Computed values

tetragonal ZnCdO₂ (#123) | DFT (PBEsol) | elastic constant C44 56.90 GPa | Poisson's ratio (Hill average) 0.347 | longitudinal speed of sound in a polycrystal 5.583 km/s | transverse speed of sound in a polycrystal 2.701 km/s | elastic Debye temperature 399.2 K